Calculated properties

| formula | space group | case | method | remark | result |
|---|---|---|---|---|---|
| S₄TiZr | No. 164 | on the lattice of HfZrS4 | r2SCAN+D3(BJ) | - | mean distance to the closest neighbouring atom 2.519 Å; average distance from the Ti site to its 6 nearest neighbors 2.478 Å |
| HfSi₂Ta | No. 59 | on the lattice of ZrHfSi2 | GGA-PBEsol | - | mean distance to the closest neighbouring atom 2.699 Å; average distance from the Ta site to its 12 nearest neighbors 2.942 Å |
| HfSSe₅Sn₂ | - | nanosheet, +1.5% biaxial strain in its plane | GGA-PBEsol | - | mean distance to the closest neighbouring atom 2.651 Å; thickness d from the bottommost to the topmost atom 3.231 Å; shortest S–neighbor distance in the first coordination shell 2.511 Å; longest S bond length in the first coordination shell 2.739 Å |
| Al₃As₂Sb | No. 156 | on the lattice of Ga3SbAs2 | GGA-PBE | - | mean distance to the closest neighbouring atom 2.524 Å; average distance from the Al site to its 4 nearest neighbors 2.566 Å |
| Na₅RbS₆ | No. 38 | +3% biaxial strain in the (010) plane, other dimensions held | LDA | - | mean distance to the closest neighbouring atom 2.509 Å; shortest S–neighbor distance in the first coordination shell 2.124 Å; longest S bond length in the first coordination shell 2.151 Å |
| AlAsNi₂ | No. 26 | -3% biaxial strain in the (010) plane, other dimensions held | GGA-PBE | - | mean distance to the closest neighbouring atom 2.327 Å; shortest Al–neighbor distance in the first coordination shell 2.359 Å; longest Al bond length in the first coordination shell 2.504 Å |
| ZnTe | F-43m | +3.6% biaxial strain in the (001) plane, other dimensions held | GGA-PBE | - | mean distance to the closest neighbouring atom 2.741 Å; shortest Te–neighbor distance in the first coordination shell 2.741 Å; longest Te bond length in the first coordination shell 2.741 Å |
| Cd₂F₆KRb | No. 123 | on the lattice of RbKHg2F6 | GGA-PBEsol | - | mean distance to the closest neighbouring atom 2.451 Å; average distance from the Cd site to its 6 nearest neighbors 2.267 Å |
| HfO₁₀Zr₄ | No. 87 | +1.5% biaxial strain in the (100) plane, other dimensions held | GGA-PBE | - | mean distance to the closest neighbouring atom 2.229 Å; shortest O–neighbor distance in the first coordination shell 2.225 Å; longest O bond length in the first coordination shell 2.245 Å |
| τ-AlMn | No. 123 | on the lattice of MnGa | GGA-PBE | - | mean distance to the closest neighbouring atom 2.652 Å; average distance from the Al site to its 12 nearest neighbors 2.671 Å |
| Mo₂S₃Se | - | nanosheet, +0.5% biaxial strain in its plane | GGA-PBEsol | - | mean distance to the closest neighbouring atom 2.412 Å; thickness d from the bottommost to the topmost atom 3.261 Å; shortest Mo–neighbor distance in the first coordination shell 2.387 Å; longest Mo bond length in the first coordination shell 2.520 Å |
| Au2InSb | P21/m | on the lattice of Ni2InSb | GGA-PBE | - | mean distance to the closest neighbouring atom 2.637 Å; average distance from the Au site to its 7 nearest neighbors 2.712 Å |
| Ag₂AsMn₂Sb | No. 99 | on the lattice of Cu2Mn2AsSb | GGA-PBEsol | - | mean distance to the closest neighbouring atom 2.434 Å; average distance from the Ag site to its 12 nearest neighbors 2.735 Å |
| O₈Si₃Ti | No. 143 | on the lattice of GeSi3O8 | GGA-PBEsol | - | mean distance to the closest neighbouring atom 1.635 Å |
| SbNbC2 | - | sheet, +2.4% uniaxial strain in its plane, at right angles to a shortest lattice vector, other dimensions held | GGA-PBEsol | - | mean distance to the closest neighbouring atom 2.095 Å; thickness d from the bottommost to the topmost atom 3.602 Å; shortest Nb–neighbor distance in the first coordination shell 2.029 Å; longest Nb bond length in the first coordination shell 2.101 Å |
| MoO₄Sn | No. 65 | +3.6% shear strain between [010] and [100] | GGA-PBE | - | mean distance to the closest neighbouring atom 2.041 Å; shortest O–neighbor distance in the first coordination shell 2.005 Å; longest O bond length in the first coordination shell 2.093 Å |
| GeO₈Pb₂Si | No. 35 | on the lattice of Sn2GeSiO8 | GGA-PBEsol | - | mean distance to the closest neighbouring atom 1.845 Å; average distance from the Pb site to its 6 nearest neighbors 2.092 Å |
| Ge₈S₃Se₄Te | No. 6 | +4.5% shear strain between [001] and [010] | rev-vdW-DF2 | - | mean distance to the closest neighbouring atom 2.531 Å; shortest Ge–neighbor distance in the first coordination shell 2.436 Å; longest Ge bond length in the first coordination shell 2.808 Å |
| CoFeMn₂ | No. 25 | +2% uniaxial strain along [001], other dimensions held | GGA-PBE | doubtful | mean distance to the closest neighbouring atom 2.430 Å; shortest Mn–neighbor distance in the first coordination shell 2.428 Å; longest Mn bond length in the first coordination shell 2.559 Å |
| Ag₄AsBiSr | No. 160 | on the lattice of SrAg4SbBi | GGA-PBEsol | - | mean distance to the closest neighbouring atom 2.853 Å; average distance from the As site to its 10 nearest neighbors 3.023 Å |
| CdIn₂O₆Sn | No. 187 | on the lattice of CdIn2GeO6 | GGA-PBE | - | mean distance to the closest neighbouring atom 2.073 Å; average distance from the Sn site to its 5 nearest neighbors 2.022 Å |
| PbSi2N4 | Cc | on the lattice of GeSi2N4 | GGA-PBEsol | - | mean distance to the closest neighbouring atom 1.744 Å; average distance from the Pb site to its 4 nearest neighbors 2.034 Å |
| Mn2NiCd | P4/mmm | on the lattice of Mn2NiAg | GGA-PBE | - | mean distance to the closest neighbouring atom 2.599 Å; average distance from the Cd site to its 12 nearest neighbors 2.878 Å |
| C₅NbTa₄ | No. 166 | +3% biaxial strain in the (0001) plane, other dimensions held | LDA | - | mean distance to the closest neighbouring atom 2.253 Å; shortest C–neighbor distance in the first coordination shell 2.245 Å; longest C bond length in the first coordination shell 2.268 Å |